Computed values

r2SCAN meta-GGA gives Mn3NiRh2As3 (Amm2, #38) a net magnetic moment μ of 0.0 μB per atom.
r2SCAN+rVV10 predicts that Tl3AgPu2Se6 (C2/m, #12) has a net magnetic moment μ of 0.0 μB per atom.